First-principles data

Ti2HfGeO8 (Cm) | vdW-DF2 | V/N 12.9 Å^3/atom
CuAu-type In0.5Ga0.5As, +1.6% biaxial strain in the (001) plane | r2SCAN | minimum optical phonon frequency ω_min at the Γ point (imaginary modes negative) 68.32 cm⁻¹